LiBaB9O15 (R3c); DFT (r2SCAN); ν of the strongest IR band: 1001 1/cm; integrated molar absorption coefficient of the strongest IR band: 2725 km/mol; combined IR intensity of all vibrational modes: 22421 km/mol; highest longitudinal-optic (LO) polar mode frequency: 1519 1/cm
P2Se3 (P2_1/c, no. 14); r²SCAN+rVV10 and r²SCAN; ν of the strongest IR band: 297 1/cm; integrated molar absorption coefficient of the strongest IR band: 185 km/mol; combined IR intensity of all vibrational modes: 581 km/mol; highest longitudinal-optic (LO) polar mode frequency: 397 1/cm
ZnIn2SnP4 (I-42m); DFT (r2SCAN); ν of the strongest IR band: 303 1/cm; integrated molar absorption coefficient of the strongest IR band: 1614 km/mol; combined IR intensity of all vibrational modes: 2795 km/mol; highest longitudinal-optic (LO) polar mode frequency: 348 1/cm
Ag2AlBSe4 (I-4); DFT (r2SCAN); ν of the strongest IR band: 537 1/cm; integrated molar absorption coefficient of the strongest IR band: 852 km/mol; combined IR intensity of all vibrational modes: 2262 km/mol; highest longitudinal-optic (LO) polar mode frequency: 554 1/cm
epsilon-GaTe (P-6m2, no. 187); r²SCAN+rVV10 and r²SCAN; ν of the strongest IR band: 181 1/cm; integrated molar absorption coefficient of the strongest IR band: 141 km/mol; combined IR intensity of all vibrational modes: 201 km/mol; highest longitudinal-optic (LO) polar mode frequency: 203 1/cm
cadmium zinc telluride (CdZnTe2) (P3m1, no. 156); r²SCAN+rVV10 and r²SCAN; ν of the strongest IR band: 160 1/cm; integrated molar absorption coefficient of the strongest IR band: 247 km/mol; combined IR intensity of all vibrational modes: 506 km/mol; highest longitudinal-optic (LO) polar mode frequency: 196 1/cm
AgBSe2 (P-1, no. 2); r²SCAN+rVV10 and r²SCAN; ν of the strongest IR band: 761 1/cm; integrated molar absorption coefficient of the strongest IR band: 840 km/mol; combined IR intensity of all vibrational modes: 1143 km/mol; highest longitudinal-optic (LO) polar mode frequency: 806 1/cm
AgSbTeO6 (P-31c, no. 163); DFT (r2SCAN); ν of the strongest IR band: 533 1/cm; integrated molar absorption coefficient of the strongest IR band: 2383 km/mol; combined IR intensity of all vibrational modes: 4814 km/mol; highest longitudinal-optic (LO) polar mode frequency: 678 1/cm
Tb3GaO6 (Cmc21); DFT (r2SCAN); ν of the strongest IR band: 317 1/cm; integrated molar absorption coefficient of the strongest IR band: 1496 km/mol; combined IR intensity of all vibrational modes: 7213 km/mol; highest longitudinal-optic (LO) polar mode frequency: 683 1/cm
NaLuP2S6 (P-1); DFT (r2SCAN); ν of the strongest IR band: 595 1/cm; integrated molar absorption coefficient of the strongest IR band: 663 km/mol; combined IR intensity of all vibrational modes: 2827 km/mol; highest longitudinal-optic (LO) polar mode frequency: 638 1/cm
vanadium oxide (V2O3) (P-1, no. 2); r²SCAN+U and HSE06; ν of the strongest IR band: 509 1/cm; integrated molar absorption coefficient of the strongest IR band: 1131 km/mol; combined IR intensity of all vibrational modes: 5151 km/mol; highest longitudinal-optic (LO) polar mode frequency: 820 1/cm
lanthanum hafnium oxide (La2HfO5) (Pnma, no. 62); DFT (r2SCAN); ν of the strongest IR band: 303 1/cm; integrated molar absorption coefficient of the strongest IR band: 1024 km/mol; combined IR intensity of all vibrational modes: 7102 km/mol; highest longitudinal-optic (LO) polar mode frequency: 755 1/cm